DFT results

With PBEsol+SOC, we obtain for NpAlGa (space group P6/mmm) (+1.2% biaxial strain in the (0001) plane) a calculated band gap of 0.00 eV. Calculations on rhombohedral NiCoW2Si2 (space group #166) with HSE03 yield a calculated band gap of 0.00 eV. Calculations on cubic calcium titanate with HSE06 yield a calculated band gap of 3.40 eV. As measured, CaTiO3 (perovskite, Pnma) has a band gap of 3.56 eV. Calculations on Cs3KRb2Te6 (space group Imm2) with HSE06 yield a calculated band gap of 1.43 eV.